First-principles data

Mg$_2$V$_2$O$_7$ (space group C2/c), (001) surface, top layer Mg, then O
functional: DFT (r2SCAN)
energy of occupied surface states above the valence band maximum: 0.10 eV
tensile surface stress τ averaged over in-plane directions: -2.1 N/m